LDA on r2SCAN+rVV10 geometries predicts that an isolated slab with 6 metal-atom layers built from bulk P21/c ZrO2 in the (001) orientation (2×1 cell, bare, 2 Sm on Zr sites and 1 O vacancy per 54 Å² cell, dopants in the outermost cation layer) (remark: not checked against measurements) has a Sm solution energy with bixbyite Sm2O3 as source and monoclinic ZrO2 as sink of -0.409 eV per Sm and a change in the vacuum level difference across the slab relative to the undoped slab (surface closer to the dopants minus surface farther away) of -1.28 eV.